r2SCAN run on NiY6Se5 (space group C2/m, #12) finished: 46 component of the elastic stiffness tensor in Voigt notation = 11.6 GPa
r2SCAN run on ZrAu (space group P4/nmm) finished: 11 component of the elastic stiffness tensor in Voigt notation = 188 GPa, 12 component of the elastic stiffness tensor in Voigt notation = 110 GPa, 13 component of the elastic stiffness tensor in Voigt notation = 108 GPa, 33 component of the elastic stiffness tensor in Voigt notation = 207 GPa, 44 component of the elastic stiffness tensor in Voigt notation = 74.4 GPa, 66 component of the elastic stiffness tensor in Voigt notation = 79.8 GPa
r2SCAN run on Pd8Fe2Mg (space group C2/m, #12) finished: 11 component of the elastic stiffness tensor in Voigt notation = 253 GPa, 12 component of the elastic stiffness tensor in Voigt notation = 141 GPa, 13 component of the elastic stiffness tensor in Voigt notation = 98.9 GPa, 22 component of the elastic stiffness tensor in Voigt notation = 203 GPa, 23 component of the elastic stiffness tensor in Voigt notation = 137 GPa, 33 component of the elastic stiffness tensor in Voigt notation = 244 GPa
r2SCAN run on Ga9ScY2 (space group P4/mmm, #123) finished: 11 component of the elastic stiffness tensor in Voigt notation = 131 GPa, 12 component of the elastic stiffness tensor in Voigt notation = 46.8 GPa, 13 component of the elastic stiffness tensor in Voigt notation = 47.7 GPa, 33 component of the elastic stiffness tensor in Voigt notation = 130 GPa, 44 component of the elastic stiffness tensor in Voigt notation = 39.9 GPa, 66 component of the elastic stiffness tensor in Voigt notation = 39.0 GPa
r2SCAN run on FeRh2Se4 (space group Cm) finished: 11 component of the elastic stiffness tensor in Voigt notation = 139 GPa, 12 component of the elastic stiffness tensor in Voigt notation = 72.1 GPa, 13 component of the elastic stiffness tensor in Voigt notation = 53.7 GPa, 22 component of the elastic stiffness tensor in Voigt notation = 156 GPa, 23 component of the elastic stiffness tensor in Voigt notation = 65.2 GPa, 33 component of the elastic stiffness tensor in Voigt notation = 164 GPa
r2SCAN run on Zn8AgMg3 (space group R3m, #160) finished: 11 component of the elastic stiffness tensor in Voigt notation = 148 GPa, 12 component of the elastic stiffness tensor in Voigt notation = 54.5 GPa, 13 component of the elastic stiffness tensor in Voigt notation = 41.7 GPa, 33 component of the elastic stiffness tensor in Voigt notation = 159 GPa, 44 component of the elastic stiffness tensor in Voigt notation = 40.0 GPa, 14 component of the elastic stiffness tensor in Voigt notation = -12.5 GPa
r2SCAN run on Cu2AgAu2Zn2 (space group C2/m) finished: 11 component of the elastic stiffness tensor in Voigt notation = 175 GPa, 12 component of the elastic stiffness tensor in Voigt notation = 124 GPa, 13 component of the elastic stiffness tensor in Voigt notation = 109 GPa, 22 component of the elastic stiffness tensor in Voigt notation = 147 GPa, 23 component of the elastic stiffness tensor in Voigt notation = 123 GPa, 33 component of the elastic stiffness tensor in Voigt notation = 145 GPa
r2SCAN run on Sn3Ga4In2 (space group C2/m, #12) finished: 11 component of the elastic stiffness tensor in Voigt notation = 65.3 GPa, 12 component of the elastic stiffness tensor in Voigt notation = 43.4 GPa, 13 component of the elastic stiffness tensor in Voigt notation = 39.6 GPa, 22 component of the elastic stiffness tensor in Voigt notation = 69.3 GPa, 23 component of the elastic stiffness tensor in Voigt notation = 37.3 GPa, 33 component of the elastic stiffness tensor in Voigt notation = 82.5 GPa
r2SCAN+rVV10 run on MgRb2Br4 (space group I4/mmm, #139) finished: 11 component of the elastic stiffness tensor in Voigt notation = 40.7 GPa, 12 component of the elastic stiffness tensor in Voigt notation = 9.5 GPa, 13 component of the elastic stiffness tensor in Voigt notation = 12.4 GPa, 33 component of the elastic stiffness tensor in Voigt notation = 41.7 GPa, 44 component of the elastic stiffness tensor in Voigt notation = 4.6 GPa, 66 component of the elastic stiffness tensor in Voigt notation = 12.7 GPa
r2SCAN run on tau7-Al3Fe2Si3 finished: 46 component of the elastic stiffness tensor in Voigt notation = 2.9 GPa
r2SCAN+rVV10 run on In3Se4 (space group R-3m, #166) finished: 11 component of the elastic stiffness tensor in Voigt notation = 96.9 GPa, 12 component of the elastic stiffness tensor in Voigt notation = 37.2 GPa, 13 component of the elastic stiffness tensor in Voigt notation = 21.4 GPa, 33 component of the elastic stiffness tensor in Voigt notation = 45.1 GPa, 44 component of the elastic stiffness tensor in Voigt notation = 12.9 GPa, 14 component of the elastic stiffness tensor in Voigt notation = 1.3 GPa
r2SCAN+rVV10 run on CdMg2Se3 (space group Cc, #9) finished: 44 component of the elastic stiffness tensor in Voigt notation = 13.9 GPa, 55 component of the elastic stiffness tensor in Voigt notation = 14.0 GPa, 66 component of the elastic stiffness tensor in Voigt notation = 19.0 GPa, 15 component of the elastic stiffness tensor in Voigt notation = 7.0 GPa, 25 component of the elastic stiffness tensor in Voigt notation = -7.1 GPa, 35 component of the elastic stiffness tensor in Voigt notation = 0.0 GPa